Ba1 O4 Sr1 (space group C2/m), at 12 GPa by r2SCAN => hole mass (harmonic mean over directions) 2.456 m_e
GaNbO4 (gallium orthoniobate) (space group Cmmm) by TASK => hole mass (harmonic mean over directions) 1.743 m_e
C12H12N2Te2 (space group P-1), at 2 GPa by r²SCAN+D3(BJ) => hole mass (harmonic mean over directions) 0.951 m_e
Na4SnPb3Br12 (space group I4/m) by PBEsol => hole mass (harmonic mean over directions) 0.194 m_e
Al5 As1 In2 P6 (space group R3m) by PBEsol => hole mass (harmonic mean over directions) 0.316 m_e
p-chloranil (C6Cl4O2), at 1.5 GPa by r²SCAN+D3(BJ) => hole mass (harmonic mean over directions) 2.014 m_e
Cs2AgAuCl6 (space group I4/mmm), +2.4% uniaxial strain along [001] by optB88-vdW => hole mass (harmonic mean over directions) 0.368 m_e
Cs2AgBiBr6 (space group Fm-3m), +1.2% biaxial strain in the (001) plane by LDA => hole mass (harmonic mean over directions) 0.306 m_e, energy relative to the unstrained cell 2.095 meV/atom, mean in-plane stress, positive in tension 0.788 GPa
CdF2 (cadmium difluoride) (space group Pnma), ε_biax = +3% in the (010) plane, all other strains zero by PBEsol (remark: doubtful) => hole mass (harmonic mean over directions) 6.051 m_e
monoclinic benzene (C6H6), at 2 GPa by r²SCAN+rVV10 (remark: doubtful) => hole mass (harmonic mean over directions) 2.103 m_e
N2 Nb1 O6 Sr4 Ta1 (space group Amm2) by LDA (remark: doubtful) => hole mass (harmonic mean over directions) 0.490 m_e
Au3 C6 Li1 Na2 (space group R32) by PBEsol => hole mass (harmonic mean over directions) 0.916 m_e, median energy of the optical transitions 4.603 eV
Hf2Zr2SSe7 (space group P3m1) by rev-vdW-DF2 (remark: doubtful: the gap is so narrow that the bands may be inverted) => hole mass (harmonic mean over directions) 0.264 m_e
CaIn2PbCl6 (space group R3) by PBEsol => hole mass (harmonic mean over directions) 2.661 m_e
Cd4 S1 Se3 (space group Pmm2), in the Hg4SSe3 lattice by LDA (remark: doubtful: the gap is so narrow that the bands may be inverted) => hole mass (harmonic mean over directions) 0.110 m_e
columbite cadmium metaniobate by PBEsol => hole mass (harmonic mean over directions) 1.871 m_e
Cl1 I5 Nb1 Rb1 (space group P1) by PBEsol (remark: doubtful) => hole mass (harmonic mean over directions) 0.621 m_e
C14H8Se2 (space group P21/c), in the C14H8S2 lattice by rVV10 => hole mass (harmonic mean over directions) 1.856 m_e, shear modulus (Hill average) 7.68 GPa, Young's modulus (Hill average) 20.51 GPa, Poisson's ratio (Hill average) 0.335
K3 Te4 V1 (space group I-43m) by vdW-DF3-opt2 => hole mass (harmonic mean over directions) 0.521 m_e
wurtzite cadmium monosulfide, under uniaxial strain of -0.5% in the [1-100] direction by rSCAN => hole mass (harmonic mean over directions) 0.409 m_e [measured: unstrained CdS (wurtzite, P63mc): hole mass 0.8 m_e]
Cl4 Li2 Mg1 (space group Cmmm) by AM05 (remark: doubtful) => hole mass (harmonic mean over directions) 1.596 m_e
Hg1 Mg5 S4 Se2 (space group P3m1), (11-20) plane strained biaxially by -3% by r2SCAN => hole mass (harmonic mean over directions) 0.547 m_e, median energy of the optical transitions 6.851 eV, energy relative to the unstrained cell 9.821 meV/atom, mean in-plane stress, positive in tension -1.996 GPa
Ga5 In3 S3 Se5 (space group P3m1), (0001) plane strained biaxially by +0.75% by rev-vdW-DF2 => hole mass (harmonic mean over directions) 0.187 m_e, energy relative to the unstrained cell 0.751 meV/atom, mean in-plane stress, positive in tension 0.713 GPa
C1 Cu1 N1 O1 (space group Cm) by TASK (remark: doubtful) => hole mass (harmonic mean over directions) 3.748 m_e